Calculated properties

ZrCr3Mo3P4 (P-6m2) | PBEsol+SOC | magnetic moment per atom 0.12 μ_B/atom
VMnS4 (P-1) | r2SCAN+rVV10 | magnetic moment per atom 0.67 μ_B/atom
Co2ZnAl3 (P4/mmm), (101) facet, slab thickness = 8.2 Å | r2SCAN | magnetic moment per atom 0.26 μ_B/atom
CuCoAl (P-62m) | LDA | magnetic moment per atom 0.17 μ_B/atom